First-principles data

A neutral H(i) center in orthorhombic Hf2ZrRhAu2Al3 (Amm2) (36-site supercell, all Δμ = 0 relative to the elemental phases) was studied in vdW-DF3-opt2 (remark: doubtful: it includes the strain energy of another functional's geometry), where its defect formation enthalpy ΔH_f equals 0.04 eV.

Within optB86b-vdW, W substituting for Mn in Heusler MnCo2Si (Fm-3m) (1 in 8) (remark: doubtful: it includes the strain energy of another functional's geometry) is found to have a substitutional energy of 1.50 eV.

Within PBEsol, tetragonal Sr3YZn4(1 1 0) (P4/mmm) (10.6 Å thin film) is found to have a theoretical band gap E_g of 0.00 eV.

Within HSE12s, rock-salt gallium telluride(1 1 0) (10.2 Å thin film) is found to have a theoretical band gap E_g of 0.00 eV. In the lab, bulk GaTe (monoclinic, C2/m) shows a band gap of 1.7 eV.

A neutral Ca(Mg) center in rhombohedral Ca4Mg3 (R-3) (calcium-rich, 28 atoms/cell) was studied in PBEsol, where its defect formation enthalpy ΔH_f equals 0.24 eV.

Within rVV10, tetragonal FePt2(1 1 0) (I4/mmm) (9.6 Å thin film) is found to have a net spin moment of 1.22 μB/atom.

The (11-20) surface of Ru2PtAg (R3m) (8.1 Å film) was studied in PET-OMAD-S (machine-learned potential), where its surface energy equals 2.35 J/m².

An As(Te) center (next to 3 Hg and 1 Zn) in orthorhombic Hg3ZnTe4 (Amm2) (x_As = 25%) was studied in LDA, where its theoretical HOMO-LUMO energy gap ΔE_HL equals 0.000 eV.